compound	space group	theory	avg. distance from Al to its 2 NNs [Å]
AlGa₃N₂As₂	Fmm2	GGA-PBEsol	1.955
Al2InGaN2As2	Cmm2	GGA-PBE	1.922
In3Al2N2As3	Cm	GGA-PBE	2.011